Simulation summary

| Formula | Case | Method | Remark | Result |
|---|---|---|---|---|
| free-standing Hf₀.₅Zr₀.₅O₂ slab (parent phase: antipolar orthorhombic Pbca, orientation: (100), cation layers: 6) | indices in the a, b, c = 10.0, 5.2, 5.1 Å setting, Hf/Zr alternating plane by plane, after adsorption of 2 HCl per side per 27 Å² cell | LDA on r²SCAN+rVV10 geometries | not checked against measurements | surface formation energy (mean of both faces, relative to the crystal and free HCl at 0 K) -0.53 J m⁻²; E_form from bulk monoclinic P21/c and free molecular HCl at 0 K -118.0 meV per cation; energy of the uncleaved crystal above the bulk monoclinic phase (space group P21/c) 26.8 meV per cation |
| a free-standing (010) film of 6 cation layers cut from non-polar orthorhombic (Pbcn) ZrO2 | indexed on a 5.0 × 5.6 × 5.2 Å cell, with 1 H2O taken up on each face per 26 Å² cell | r²SCAN on r²SCAN+rVV10 geometries | the same calculation in r2SCAN+rVV10 missed its lab check; the Pbcn crystal isn't quite a minimum; it may have no barrier to the lower form; only metastable | surface formation energy (mean of both faces, relative to the crystal and free H2O at 0 K) 0.58 J m⁻² |
| free-standing (101) slab of nonpolar orthorhombic (Pbcn) HfO₂ with 8 cation layers | orientation given in the axes of a 4.9 × 5.7 × 5.2 Å cell, both faces clean | r²SCAN+rVV10 | not checked against measurements; it may have no barrier to the lower form; only metastable | surface formation energy (mean of both faces) 1.93 J m⁻²; energy difference E − Em (m: bulk monoclinic P21/c phase) 735.5 meV per cation; E_rel with respect to the lowest minimum located for this film 42 meV per cation; absolute electrostatic potential energy difference between the vacuum regions on either side of the slab 0.00 eV |
| 6-cation-layer (100) free-standing slab of AlN in the body-centred tetragonal (P42/mnm) phase | indexed with a = 5.3 Å, b = 5.3 Å, c = 3.1 Å, (2×1) slab, each surface with 3 adsorbed H₂O per 33 Å² | r²SCAN+rVV10 | this method missed its lab check | surface formation energy (mean of both faces, relative to the crystal and free H2O at 0 K) -1.87 J m⁻²; [E(slab + n H₂O) − E(bare slab) − n E(H₂O)]/n -2.587 eV |